ωB97M-V/SMD//B3LYP-D4 run on rupture of the silicon–oxygen bond of the low-k organosilicate model compound Si(OSiH3)(CH3)2-OSiH3 by HF in an aqueous medium, 3 additional explicit H₂O, etchant at 1 mol L⁻¹, associative reaction path (remark: this method missed its lab check) finished: ΔEel(separated reactants → reactant complex) = -22.8 kJ/mol, Eel(TS1) − Eel(separated reactants) for Si–F bond formation with 2 H transfers = 29.3 kJ/mol, relative electronic energy of the adduct intermediate (separated reactants set to zero) = 20.1 kJ/mol, electronic energy of TS2 (Si–O bond cleavage and 2 H transfers) relative to separated reactants = 27.1 kJ/mol, ΔE_elec of the product complex vs. separated reactants = -38.2 kJ/mol
ωB97M-V/SMD//B3LYP-D4 run on Si–Ge bond cleavage in SiH(GeH3)F-GeH3 (a cluster model of SiGe) by OH⁻ in aqueous solution, 3 additional explicit H₂O, etchant at 1 mol L⁻¹, associative reaction path (remark: this method missed its lab check) finished: ΔEel(separated reactants → reactant complex) = -26.1 kJ/mol, Eel(TS1) − Eel(separated reactants) for Si–O bond formation with 2 H transfers = -24.3 kJ/mol, electronic energy of adduct IM1 with respect to the separated reactants = -100.3 kJ/mol, electronic energy of the silicon–germanium bond cleavage transition state (TS2) referenced to the infinitely separated reactants = -89.4 kJ/mol, relative electronic energy of the second intermediate (bond cleaved, new group at the center, separated reactants set to zero) = -93.3 kJ/mol, relative electronic energy of TS3 (H transfer, separated reactants set to zero) = -69.1 kJ/mol
ωB97M-V/SMD//B3LYP-D4 run on HO2⁻-mediated Ge–Ge bond oxidation of the Ge model cluster GeH(GeH3)F–GeH3 in water, 3 extra explicit H2O, [etchant] = 1 M, multistep oxidation pathway (remark: this method missed its lab check) finished: ΔEel(separated reactants → reactant complex) = -29.4 kJ/mol, relative electronic energy of the adduct intermediate (separated reactants set to zero) = -76.2 kJ/mol, electronic energy of the second transition state relative to the separated reactants (Ge-O forms, Ge-Ge breaks and O-O breaks) = 15.3 kJ/mol, ΔE_elec of the product complex vs. separated reactants = -443.8 kJ/mol
ωB97M-V/SMD//B3LYP-D4 run on aqueous cleavage of the In-N bond of [In(OH)3-NH2]⁻ (a cluster model of InN in an alkali) by acid hydrolysis with H3O⁺, 3 extra explicit H2O, [etchant] = 1 M, hydrolysis pathway (remark: this method missed its lab check; includes the metal's uptake of water; the metal may hold too few waters) finished: ΔEel(separated reactants → reactant complex) = -203.3 kJ/mol, electronic activation energy ΔE‡ for breaking the In–N bond, referenced to infinitely separated reactants = -150.1 kJ/mol, ΔE_elec of the product complex vs. separated reactants = -177.9 kJ/mol
ωB97M-V/SMD//B3LYP-D4 run on aqueous cleavage of the Si-O bond of Si(OSiH3)2(SiH3)-OSiH3 (a cluster model of silicon's native oxide) by F⁻, 3 additional explicit H₂O, etchant at 1 mol L⁻¹, associative reaction path (remark: this method missed its lab check) finished: ΔEel(separated reactants → reactant complex) = -27.9 kJ/mol, electronic energy of the first transition state (Si-F bond formation) relative to the separated reactants = -42.9 kJ/mol, relative electronic energy of the adduct intermediate (separated reactants set to zero) = -56.2 kJ/mol, electronic energy of the silicon–oxygen bond cleavage transition state (TS2) referenced to the infinitely separated reactants = -15.8 kJ/mol, ΔE_elec of the product complex vs. separated reactants = -47.5 kJ/mol
ωB97M-V/SMD//B3LYP-D4 run on the aqueous cleavage of the Si-N bond of Si(OH)3-NHSi(OH)3 (a cluster model of silicon nitride) by H3PO4, 3 further explicit waters, etchant at 1 mol/L, associative path (remark: this method missed its lab check) finished: ΔEel(separated reactants → reactant complex) = -59.4 kJ/mol, electronic energy of the first transition state (Si-O bond formation) relative to the separated reactants = -49.5 kJ/mol, relative electronic energy of the adduct intermediate (separated reactants set to zero) = -72.4 kJ/mol, electronic energy of the silicon–nitrogen bond cleavage transition state (TS2) referenced to the infinitely separated reactants = -57.5 kJ/mol, ΔE_elec of the product complex vs. separated reactants = -128.5 kJ/mol
ωB97M-V/SMD//B3LYP-D4 run on Si-Cl cleavage in Si(SiH3)3-Cl by F⁻ (halogen-etched Si cluster model, aqueous), 1 further explicit water, etchant at 1 mol/L, associative path (remark: this method missed its lab check; with so few waters the separated reactants lie too high, so the etchant seems too reactive) finished: ΔEel(separated reactants → reactant complex) = -25.7 kJ/mol, relative electronic energy of the adduct intermediate (separated reactants set to zero) = -115.0 kJ/mol, ΔE_elec of the product complex vs. separated reactants = -121.9 kJ/mol
ωB97M-V/SMD//B3LYP-D4 run on breaking of the Ge-O bond in Ge(OH)3-OH with HF2⁻ as the aqueous etching species, 3 additional explicit H₂O, etchant at 1 mol L⁻¹, associative reaction path (remark: this method missed its lab check) finished: ΔEel(separated reactants → reactant complex) = -54.2 kJ/mol, electronic energy of the first transition state (Ge-F bond formation) relative to the separated reactants = -39.1 kJ/mol, electronic energy of adduct IM1 with respect to the separated reactants = -58.9 kJ/mol, electronic energy of the second saddle point (2 H transferred) relative to the separated-reactant asymptote = -42.2 kJ/mol, electronic energy of the second intermediate (adduct) relative to the isolated reactants = -64.3 kJ/mol, E_elec(TS3, Ge–O cleavage) − ΣE_elec(isolated reactants) = -50.4 kJ/mol
ωB97M-V/SMD//B3LYP-D4 run on the aqueous cleavage of the Ge-Si bond of GeH2(SiH3)-SiH3 (a cluster model of SiGe) by water, 3 further explicit waters, in pure water, direct path with no adduct (remark: this method missed its lab check) finished: ΔEel(separated reactants → reactant complex) = -18.5 kJ/mol, electronic energy of the first transition state relative to the separated reactants (Ge-O forms and Ge-Si breaks) = 159.7 kJ/mol, ΔE_elec of the intermediate (bond ruptured, new substituent on the central atom) relative to infinitely separated reactants = 148.0 kJ/mol, electronic energy of the second saddle point (2 H transferred) relative to the separated-reactant asymptote = 160.4 kJ/mol, ΔE_elec of the product complex vs. separated reactants = -7.9 kJ/mol
ωB97M-V/SMD//B3LYP-D4 run on Si–Cl bond-breaking reaction in water between HF and the Si(SiH3)3–Cl cluster model of halogen-etched Si, 3 additional explicit H₂O, etchant at 1 mol L⁻¹, associative reaction path (remark: this method missed its lab check) finished: ΔEel(separated reactants → reactant complex) = -27.5 kJ/mol, electronic energy of the first transition state (Si-F bond formation) relative to the separated reactants = -20.5 kJ/mol, relative electronic energy of the adduct intermediate (separated reactants set to zero) = -46.4 kJ/mol, ΔE_elec of the product complex vs. separated reactants = -64.4 kJ/mol
ωB97M-V/SMD//B3LYP-D4 run on Ge–H cleavage of Ge(GeH3)2F-H by HF2⁻ (germanium cluster model, aqueous), 3 additional explicit H₂O, etchant at 1 mol L⁻¹, associative reaction path (remark: this method missed its lab check) finished: ΔEel(separated reactants → reactant complex) = -27.4 kJ/mol, relative electronic energy of the adduct intermediate (separated reactants set to zero) = -39.2 kJ/mol, electronic energy of transition state 2, where the germanium–hydrogen bond breaks and hydrogen is transferred, relative to infinitely separated reactants = 60.9 kJ/mol, ΔE_elec of the product complex vs. separated reactants = -48.6 kJ/mol
ωB97M-V/SMD//B3LYP-D4 run on Ge–Si bond cleavage in GeH2(OH)-SiH3 (a cluster model of SiGe) by HF2⁻ in aqueous solution, direct mechanism with no adduct intermediate, 3 additional explicit waters, etchant concentration 1 mol/L (remark: this method missed its lab check) finished: ΔEel(separated reactants → reactant complex) = -33.7 kJ/mol, electronic energy of the first transition state relative to the separated reactants (Ge-F forms and Ge-Si breaks) = 89.7 kJ/mol, ΔE_elec of the intermediate (bond ruptured, new substituent on the central atom) relative to infinitely separated reactants = 87.0 kJ/mol, electronic energy of the second saddle point (2 H transferred) relative to the separated-reactant asymptote = 96.2 kJ/mol, ΔE_elec of the product complex vs. separated reactants = -72.3 kJ/mol
ωB97M-V/SMD//B3LYP-D4 run on the aqueous cleavage of the Si-C bond of Si(OSiH3)3-CH3 (a cluster model of a low-k organosilicate) by acid hydrolysis with H3O⁺, 3 further explicit waters, etchant at 1 mol/L, direct path with no adduct (remark: this method missed its lab check; probably too high, as the hydronium must stay beside the bond) finished: ΔEel(separated reactants → reactant complex) = -32.3 kJ/mol, electronic energy of the transition state relative to the separated reactants (Si-O forms, Si-C breaks and 3 H transfers) = 141.7 kJ/mol, ΔE_elec of the product complex vs. separated reactants = -101.8 kJ/mol
ωB97M-V/SMD//B3LYP-D4 run on the aqueous oxidation of the Si-Si bond of SiH-Si under the dimer of a nine-atom cage cut from Si(100) and capped with H (a cluster model of silicon) by HO2⁻, 3 further explicit waters, etchant at 1 mol/L, multistep oxidation (remark: this method missed its lab check) finished: ΔEel(separated reactants → reactant complex) = -26.3 kJ/mol, electronic energy of the intermediate relative to the separated reactants (with the bond whole) = -53.8 kJ/mol, electronic energy of the second transition state relative to the separated reactants (Si-O forms, Si-Si breaks and O-O breaks) = -9.9 kJ/mol, ΔE_elec of the product complex vs. separated reactants = -538.8 kJ/mol
ωB97M-V/SMD//B3LYP-D4 run on the aqueous cleavage of the Si-N bond of Si(OH)3-N(CH3)2 (a cluster model of SiCN) by OH⁻, 3 further explicit waters, etchant at 1 mol/L, associative path (remark: this method missed its lab check) finished: ΔEel(separated reactants → reactant complex) = -85.9 kJ/mol, Eel(TS1) − Eel(separated reactants) for Si–O bond formation with 2 H transfers = -43.8 kJ/mol, relative electronic energy of the adduct intermediate (separated reactants set to zero) = -94.4 kJ/mol, electronic energy of the silicon–nitrogen bond cleavage transition state (TS2) referenced to the infinitely separated reactants = -90.4 kJ/mol, ΔE_elec of the product complex vs. separated reactants = -131.5 kJ/mol
ωB97M-V/SMD//B3LYP-D4 run on the aqueous cleavage of the Ge-Ge bond of GeH2(GeH3)-GeH3 (a cluster model of germanium) by H2F3⁻, 3 further explicit waters, etchant at 1 mol/L, direct path with no adduct (remark: this method missed its lab check) finished: ΔEel(separated reactants → reactant complex) = -24.6 kJ/mol, electronic energy of the transition state relative to the separated reactants (Ge-F forms, Ge-Ge breaks and 3 H transfers) = 103.4 kJ/mol, ΔE_elec of the product complex vs. separated reactants = -14.0 kJ/mol
ωB97M-V/SMD//B3LYP-D4 run on aqueous cleavage of the Ge-O bond of Ge(OH)3-OSi(OH)3 (a cluster model of SiGe's oxide) by H2O2 (keeping its O-O bond), 3 additional explicit H₂O, etchant at 1 mol L⁻¹, associative reaction path (remark: this method missed its lab check) finished: ΔEel(separated reactants → reactant complex) = -65.1 kJ/mol, electronic energy change from the isolated reactants to the first TS (germanium–oxygen bond formation and hydrogen transfer) = -19.4 kJ/mol, electronic energy of adduct IM1 with respect to the separated reactants = -27.3 kJ/mol, electronic energy of TS2 (H transfer) relative to the separated reactants = -14.9 kJ/mol, electronic energy of the second intermediate (adduct) relative to the isolated reactants = -20.6 kJ/mol, E_elec(TS3, Ge–O cleavage) − ΣE_elec(isolated reactants) = -18.5 kJ/mol
ωB97M-V/SMD//B3LYP-D4 run on aqueous-phase scission of the Si-C linkage by HF2⁻ in the Si(OSiH3)(OH)2-CH3 cluster representing an organosilicate low-κ dielectric, 3 additional explicit H₂O, etchant at 1 mol L⁻¹, associative reaction path (remark: this method missed its lab check) finished: ΔEel(separated reactants → reactant complex) = -51.4 kJ/mol, electronic energy change from the isolated reactants to the first TS (silicon–fluorine bond formation and hydrogen transfer) = 29.3 kJ/mol, relative electronic energy of the adduct intermediate (separated reactants set to zero) = -23.4 kJ/mol, electronic energy of the second transition state (Si–C bond breaking with hydrogen transfer) with respect to the isolated reactants = 99.1 kJ/mol, ΔE_elec of the product complex vs. separated reactants = -143.7 kJ/mol
ωB97M-V/SMD//B3LYP-D4 run on Ge-Si bond breaking by H2O in the water-solvated GeH(SiH3)(OH)-SiH3 cluster model of SiGe, direct pathway with no adduct intermediate, in pure water, 3 extra water molecules treated explicitly (remark: this method missed its lab check) finished: ΔEel(separated reactants → reactant complex) = -31.5 kJ/mol, electronic energy of the transition state relative to the separated reactants (Ge-O forms, Ge-Si breaks and H transfer) = 123.4 kJ/mol, ΔE_elec of the product complex vs. separated reactants = -40.2 kJ/mol
ωB97M-V/SMD//B3LYP-D4 run on the aqueous cleavage of the Si-O bond of Si(OH)3-OSiH3 (a cluster model of SiO2) by F⁻, 6 further explicit waters, etchant at 1 mol/L, associative path (remark: this method missed its lab check) finished: ΔEel(separated reactants → reactant complex) = -64.3 kJ/mol, electronic energy of the first transition state (Si-F bond formation) relative to the separated reactants = -38.9 kJ/mol, relative electronic energy of the adduct intermediate (separated reactants set to zero) = -66.5 kJ/mol, electronic energy of the silicon–oxygen bond cleavage transition state (TS2) referenced to the infinitely separated reactants = -18.7 kJ/mol, ΔE_elec of the product complex vs. separated reactants = -46.4 kJ/mol
ωB97M-V/SMD//B3LYP-D4 run on Si–N bond cleavage in Si(NH2)3-NHBH2 (a cluster model of SiBN) by OH⁻ in aqueous solution, 3 additional explicit H₂O, etchant at 1 mol L⁻¹, associative reaction path (remark: this method missed its lab check) finished: ΔEel(separated reactants → reactant complex) = -38.1 kJ/mol, electronic energy change from the isolated reactants to the first TS (silicon–oxygen bond formation and hydrogen transfer) = -7.9 kJ/mol, relative electronic energy of the adduct intermediate (separated reactants set to zero) = -53.0 kJ/mol, electronic energy of the second transition state (Si–N bond breaking with hydrogen transfer) with respect to the isolated reactants = -11.5 kJ/mol, ΔE_elec of the product complex vs. separated reactants = -100.2 kJ/mol
ωB97M-V/SMD//B3LYP-D4 run on aqueous cleavage of the Al-O bond of Al(OH)2(H2O)-OSi(OH)3 (a cluster model of a silicate of Al) by HO2⁻ (keeping its O-O bond), 3 additional explicit waters, etchant concentration 1 mol/L, via initial coordination of the entering group to the metal (remark: this method missed its lab check; includes the metal's uptake of water; the metal may hold too few waters; forms with a further bridge, which can be much lower, were left out) finished: ΔEel(separated reactants → reactant complex) = -152.4 kJ/mol, Eel(TS1) − Eel(separated reactants) for Al–O bond formation with 2 H transfers = -82.1 kJ/mol, relative electronic energy of IM1 with the bond uncleaved and a new non-water group on the metal center (separated reactants as zero) = -140.9 kJ/mol, electronic energy of the second saddle point (2 H transferred) relative to the separated-reactant asymptote = -74.3 kJ/mol, IM2 electronic energy vs. isolated reactants (non-water ligand added to metal, target bond unbroken) = -97.9 kJ/mol, E_elec(TS3, Al–O cleavage) − ΣE_elec(isolated reactants) = -89.9 kJ/mol
ωB97M-V/SMD//B3LYP-D4 run on the aqueous cleavage of the Hf-O bond of Hf(OH)3-OZr(OH)3 (a cluster model of doped or mixed HfO2) by HF, 3 further explicit waters, etchant at 1 mol/L, a path on which the metal first binds the new group (remark: this method missed its lab check; includes the metal's uptake of water; the metal may hold too few waters; forms with a further bridge, which can be much lower, were left out) finished: ΔEel(separated reactants → reactant complex) = -140.3 kJ/mol, electronic energy of the first transition state (Hf-F bond formation) relative to the separated reactants = -129.4 kJ/mol, reaction intermediate electronic energy (bond not yet cleaved, incoming non-water group coordinated to the metal, zero at infinitely separated reactants) = -207.6 kJ/mol, electronic energy of the hafnium–oxygen bond cleavage transition state (TS2) referenced to the infinitely separated reactants = -133.9 kJ/mol, ΔE_elec of the product complex vs. separated reactants = -160.2 kJ/mol
ωB97M-V/SMD//B3LYP-D4 run on aqueous-phase reaction of NH2O⁻ with SiH2(SiH3)-SiH3 (Si cluster model) that breaks the Si-Si bond, 3 additional explicit H₂O, etchant at 1 mol L⁻¹, associative reaction path (remark: this method missed its lab check) finished: ΔEel(separated reactants → reactant complex) = -36.5 kJ/mol, electronic energy of the first transition state (Si-O bond formation) relative to the separated reactants = -36.7 kJ/mol, electronic energy of adduct IM1 with respect to the separated reactants = -50.7 kJ/mol, Eel(TS2, Si–Si breaking) − Eel(separated reactants) = -11.7 kJ/mol, relative electronic energy of the second intermediate (bond cleaved, new group at the center, separated reactants set to zero) = -14.7 kJ/mol, relative electronic energy of TS3 (H transfer, separated reactants set to zero) = 21.6 kJ/mol
ωB97M-V/SMD//B3LYP-D4 run on aqueous cleavage of the Si-O bond of Si(OH)2-O in the ring Si(OH)2O(Si(OH)2O)2 (a cluster model of strained SiO2) by H3PO4, 3 additional explicit H₂O, etchant at 1 mol L⁻¹, associative reaction path (remark: this method missed its lab check) finished: ΔEel(separated reactants → reactant complex) = -73.1 kJ/mol, electronic energy change from the isolated reactants to the first TS (silicon–oxygen bond formation and hydrogen transfer) = -17.8 kJ/mol, relative electronic energy of the adduct intermediate (separated reactants set to zero) = -39.8 kJ/mol, electronic energy of TS2 (Si–O bond cleavage and 3 H transfers) relative to separated reactants = -2.3 kJ/mol, ΔE_elec of the product complex vs. separated reactants = -59.7 kJ/mol
ωB97M-V/SMD//B3LYP-D4 run on aqueous Si(OSiH3)(OH)F-OSiH3 + H3PO4 reaction (Si–O cleavage, SiO2 cluster model), 3 additional explicit H₂O, etchant at 1 mol L⁻¹, associative reaction path (remark: this method missed its lab check) finished: ΔEel(separated reactants → reactant complex) = -56.5 kJ/mol, electronic energy of the first transition state (Si-O bond formation) relative to the separated reactants = -40.8 kJ/mol, electronic energy of adduct IM1 with respect to the separated reactants = -44.1 kJ/mol, electronic energy of TS2 (H transfer) relative to the separated reactants = -20.5 kJ/mol, electronic energy of the second intermediate (adduct) relative to the isolated reactants = -26.0 kJ/mol, E_elec(TS3, Si–O cleavage) − ΣE_elec(isolated reactants) = -21.6 kJ/mol
ωB97M-V/SMD//B3LYP-D4 run on OH⁻-mediated Ge–O cleavage of GeF3-OSiH3, a cluster model of oxidized SiGe, in aqueous solution, 3 additional explicit H₂O, etchant at 1 mol L⁻¹, associative reaction path (remark: this method missed its lab check) finished: ΔEel(separated reactants → reactant complex) = -23.2 kJ/mol, electronic energy of adduct IM1 with respect to the separated reactants = -201.2 kJ/mol, electronic energy of the second transition state (formation of the Ge–O bond) with respect to the isolated reactants = -186.5 kJ/mol, electronic energy of the second intermediate (adduct) relative to the isolated reactants = -210.7 kJ/mol, ΔE_elec of the third TS (2 H transfers) relative to the isolated reactants = -174.8 kJ/mol, third-intermediate (adduct) electronic energy relative to the reactants at infinite separation = -190.1 kJ/mol
ωB97M-V/SMD//B3LYP-D4 run on aqueous Si-N acid hydrolysis of Si(NHSiH3)2(OH)-NHSiH3 (SiN cluster model) with H3O⁺, 3 additional explicit H₂O, etchant at 1 mol L⁻¹, associative reaction path (remark: this method missed its lab check) finished: ΔEel(separated reactants → reactant complex) = -47.2 kJ/mol, electronic energy of the first transition state (Si-O bond formation) relative to the separated reactants = -30.0 kJ/mol, relative electronic energy of the adduct intermediate (separated reactants set to zero) = -48.8 kJ/mol, electronic energy of the silicon–nitrogen bond cleavage transition state (TS2) referenced to the infinitely separated reactants = -27.7 kJ/mol, ΔE_elec of the product complex vs. separated reactants = -99.2 kJ/mol
ωB97M-V/SMD//B3LYP-D4 run on aqueous cleavage of the Si-O bond of Si(SiH3)3-OH (a cluster model of silicon) by HF2⁻, 3 additional explicit H₂O, etchant at 1 mol L⁻¹, associative reaction path (remark: this method missed its lab check) finished: ΔEel(separated reactants → reactant complex) = -36.6 kJ/mol, Eel(TS1) − Eel(separated reactants) for Si–F bond formation with 2 H transfers = -13.3 kJ/mol, relative electronic energy of the adduct intermediate (separated reactants set to zero) = -24.2 kJ/mol, electronic energy of the second transition state (Si–O bond breaking with hydrogen transfer) with respect to the isolated reactants = -22.2 kJ/mol, ΔE_elec of the product complex vs. separated reactants = -65.5 kJ/mol
ωB97M-V/SMD//B3LYP-D4 run on breaking of the Ta-O bond in a cluster model of Ta2O5, TaO(OH)2-OTaO(OH)2, by aqueous H2O2 along a pathway that preserves the latter's O-O bond, 3 additional explicit waters, etchant concentration 1 mol/L, via initial coordination of the entering group to the metal (remark: this method missed its lab check; includes the metal's uptake of water; the metal may hold too few waters; forms with a further bridge, which can be much lower, were left out) finished: ΔEel(separated reactants → reactant complex) = -130.3 kJ/mol, electronic energy of the first transition state (Ta-O bond formation) relative to the separated reactants = -109.7 kJ/mol, relative electronic energy of IM1 with the bond uncleaved and a new non-water group on the metal center (separated reactants as zero) = -128.9 kJ/mol, electronic energy of TS2 (H transfer) relative to the separated reactants = -123.2 kJ/mol, IM2 electronic energy vs. isolated reactants (non-water ligand added to metal, target bond unbroken) = -139.5 kJ/mol, electronic energy of the third transition state relative to the separated reactants (Ta-O forms and H transfer) = -117.9 kJ/mol
ωB97M-V/SMD//B3LYP-D4 run on the aqueous cleavage of the Si-H bond of SiH(SiH3)2-H (a cluster model of silicon) by water, 3 further explicit waters, in pure water, associative path (remark: this method missed its lab check) finished: ΔEel(separated reactants → reactant complex) = -18.7 kJ/mol, Eel(TS1) − Eel(separated reactants) for Si–O bond formation with 2 H transfers = 78.6 kJ/mol, relative electronic energy of the adduct intermediate (separated reactants set to zero) = 79.7 kJ/mol, electronic energy of the second transition state relative to the separated reactants (Si-H breaks and 2 H transfers) = 87.6 kJ/mol, ΔE_elec of the product complex vs. separated reactants = -45.6 kJ/mol
ωB97M-V/SMD//B3LYP-D4 run on Ge–Si bond cleavage in Ge(SiH3)(OH)2-SiH3 (a cluster model of SiGe) by H2F3⁻ in aqueous solution, direct mechanism with no adduct intermediate, 3 additional explicit waters, etchant concentration 1 mol/L (remark: this method missed its lab check) finished: ΔEel(separated reactants → reactant complex) = -49.3 kJ/mol, electronic energy of the first transition state relative to the separated reactants (Ge-F forms, Ge-Si breaks and H transfer) = 71.4 kJ/mol, ΔE_elec of the intermediate (bond ruptured, new substituent on the central atom) relative to infinitely separated reactants = 70.9 kJ/mol, electronic energy of the second saddle point (2 H transferred) relative to the separated-reactant asymptote = 88.3 kJ/mol, ΔE_elec of the product complex vs. separated reactants = -86.0 kJ/mol